Computed values

- adsorbed Al(C2H5)3 on Al3Sc(111) (mixed Al/Sc termination, Br precoverage 6.9 nm⁻²), A = 1.16 nm²: rev-vdW-DF2 q_ads (Bader) -0.03 e, work function change upon adsorption, ΔΦ 0.14 eV, highest adsorbate normal-mode frequency (harmonic approximation) 2991 cm^-1
- amorphous indium-gallium oxide (1:2 In:Ga), O atom (bonded to 1 In and 2 Ga; 2.40 Å from the defect) at an O vacancy with one H 4.3 Å away (charge +1; as H on metal; the missing O was bonded to 1 In and 2 Ga; the metals nearest to the vacant site are Ga at 1.9 Å, In at 2.0 Å, Ga at 2.3 Å, In at 2.9 Å and Ga at 3.5 Å): LAK on r2SCAN geometries (remark: such values missed their lab check; a learned potential made the glass) oxygen-17 quadrupolar coupling C_Q 4.40 MHz
- a-InGaZnO (In:Ga:Zn = 1:3:2), Ga atom (bonded to 4 O at 1.82 to 2.00 Å), quenched structure 6, no defects: LAK on r2SCAN geometries (remark: such values missed their lab check; a learned potential made the glass) ⁷¹Ga quadrupole coupling constant (C_Q) 26.5 MHz
- reaction SiF2* → SiF* + F* on Si-terminated ZrSi2(021) (axes c < a < b): optB88-vdW//rev-vdW-DF2 (remark: not checked against measurements) reaction energy relative to isolated adsorbed species, without coadsorbate interactions -0.18 eV
- wurtzite GaN (P63mc), S on N's site next to a vacancy of N, charge +1, spin 1/2, about C1 symmetry, nucleus: Ga with 3 N at 1.93 to 1.98 Å, 3.09 Å from the atom with the most spin: r2SCAN on HSE06 geometries (remark: the isotropic part lacks core polarization; in a test radical the isotropic part was over 25% off the all-electron value) isotropic hf interaction constant a of ⁶⁹Ga 772 MHz, ⁶⁹Ga anisotropic hyperfine parameter b (A∥ = a + 2b) 35.9 MHz
- 4H-SiC (P63mc), vanadium (V, which isn't a vacancy) on Si's site next to a vacancy of Si, on the hexagonal site of Si and the quasi-cubic site of Si, net spin 1 μB at charge 0 and 2 μB at charge -1: r2SCAN meta-GGA (remark: the same atoms are lower as another defect; the spin is unsure; may be a broken-symmetry spin state; this method missed its lab check) E(0/-) - E_VBM 1.16 eV, E_CBM - E(0/-) 1.45 eV
- α-Al2O3 (R-3c), interstitial Mo, charge +2, spin 1, about S6 symmetry, nucleus: Al with 6 O at 1.81 to 2.03 Å, 2.88 Å from the atom with the most spin, mean of 6 alike: DD-PBE0 on HSE06 geometries (remark: the isotropic part lacks core polarization) ²⁷Al isotropic hyperfine coupling constant 3.12 MHz, ²⁷Al anisotropic hyperfine constant b (A∥ = a + 2b) 0.71 MHz
- As substituting for Ga near the interface between Al2O3 and As-terminated In0.5Ga0.5As(001), 2.3 Å beneath the top (001) surface of In0.5Ga0.5As, As-terminated, in contact with Al2O3, interface 1: TASK (remark: one site in one model; one charge is only metastable; the same calculation in HSE06 missed its lab check) (+2/+1) charge transition level above the VBM of In0.5Ga0.5As -0.08 eV, (0/-1) charge transition level above the VBM of In0.5Ga0.5As 1.24 eV, (0/-2) charge transition level above the VBM of In0.5Ga0.5As 0.98 eV
- amorphous SiO2 (OH/Si = 1/6, modeled as Si36O75H6), reaction Si-O + CH3OH → Si-OCH3 + H-O of one molecule with one Si-O bond, one bond selected for low E_product, r = 1.61 Å, θ(Si–O–Si) = 141°, nearest neighbors of attacked Si: 4 O, of leaving O: 2 Si: r2SCAN+rVV10 (remark: not checked against measurements; the glass is a bond-switching model) reactant complex energy with respect to the isolated molecule and the empty glass -0.34 eV
- wurtzite beryllium oxide, migration of the Mg_Be–V_Be pair, path: the lowest for long-range travel within one plane, charge -2: r2SCAN meta-GGA (remark: a rival form or path lies close; not checked against measurements) lowest eigenvalue of the saddle-point elastic dipole tensor relative to the orientation-averaged ground state (positive for lattice expansion) -6.2 eV, intermediate principal value of the saddle-point elastic dipole tensor relative to the orientation-averaged ground state (positive = expansive) 1.2 eV, largest principal value of the saddle-point elastic dipole tensor relative to the orientationally averaged ground-state dipole tensor (positive for lattice expansion) 5.5 eV
- W at the Σ5 (001) twist grain boundary in fcc Ir, one solute atom per 0.74 nm²: DFT (PBEsol) (remark: only its sign in r2SCAN was checked against measurements) solute-induced change in the work of separation per solute atom in the Rice-Wang model, lowest-energy site on either fracture surface (negative = embrittling) -0.12 eV
- initially bare tetragonal SrTiO3(001), SrO-ended, after replacing 2.5 O per nm² by S, reaction O(surface) + 1/2 S2(g) → S(surface) + 1/2 O2(g), cell area 1.21 nm²: HSE06//r2SCAN+rVV10 (remark: not checked against measurements) cumulative average reaction energy up to this coverage, starting from zero 0.45 eV